At the PBE level, Ag9InGaBi (#156) shows a formation energy of 0.02 eV/atom. At the PW91 level, BaSiCO (P3m1) shows a formation energy of -0.86 eV/atom. According to r2SCAN, WTa3Se4Te4 (#156) has a computed band gap of 0.00 eV. According to PBE, YScGa2N4 (#8) has a lowest optical phonon at the zone centre (negative if imaginary) of -217.6 cm⁻¹, a mean electronic relative permittivity of 9.720 and a long-wavelength refractive index (mean over directions) of 3.118.